formula, case, theory, remark, QTAIM charge of the attacked Na center [e], Bader charge of the leaving oxygen [e], Bader charge of the nitrogen from the molecule [e], partial charge (Bader) on the transferred H [e]
Na2Si2O5 glass, "reaction Na-O + NH3 → Na-NH2 + H-O of one molecule with one Na-O bond, typical Na–O bond of 2.33 Å, with 5 O around the attacked Na and 1 Si plus 3 Na on the leaving O, at angles of 94°, 101° and 113° to the bond, after reaction", r2SCAN+rVV10, a learned potential made the glass; other bonds change too; the attacked bond doesn't fully break, 0.86, -1.48, -1.40, 0.64